1. gallium mononitride, complex of Ga-site Zn and Ga-site Mg, charge -1, spin 1/2, about C1 symmetry, nucleus: Ga with 4 N at 1.93 to 1.95 Å, 3.64 Å from the atom with the most spin: DD-PBE0 on HSE06 geometries quadrupole coupling eQVzz/h of ⁶⁹Ga -5.27 MHz, net spin on the atom (in its Voronoi cell) -0.002 electrons
2. α-aluminum(III) oxide in R-3c, complex of H at an interstitial site and Al-site Ga, charge 0, spin 1/2, about C3 symmetry, nucleus: Ga with 1 H at 1.86 Å and 6 O at 1.93 to 2.05 Å, part of the defect, 1.86 Å from the atom with the most spin: r2SCAN on HSE06 geometries (remark: this charge is never the stable one) quadrupole coupling eQVzz/h of ⁶⁹Ga 0.38 MHz, net spin on the atom (in its Voronoi cell) 0.004 electrons
3. β-gallium sesquioxide in C2/m, complex of Ga-site Zr and Ga-site Be, charge +1, spin 1/2, on the Ga site with 4 O at a mean 1.84 Å and the Ga site with 6 O at a mean 2.00 Å, about C1 symmetry, nucleus: Ga with 4 O at 1.83 to 1.88 Å, 3.35 Å from the atom with the most spin: r2SCAN on HSE06 geometries quadrupole coupling eQVzz/h of ⁶⁹Ga 21.2 MHz, net spin on the atom (in its Voronoi cell) 0.000 electrons
4. 3C-SiC in F-43m, Ga on Si's site, 3C polytype, charge 0, spin 1/2, about C3v symmetry, nucleus: Ga with 4 C at 1.98 to 2.11 Å, part of the defect, 2.11 Å from the atom with the most spin: HSE quadrupole coupling eQVzz/h of ⁶⁹Ga 46.9 MHz, field-gradient asymmetry η 0.00, net spin on the atom (in its Voronoi cell) 0.039 electrons, net s spin on the atom (in its PAW sphere) -0.007 electrons, net p spin on the atom (in its PAW sphere) 0.039 electrons, net d spin on the atom (in its PAW sphere) 0.016 electrons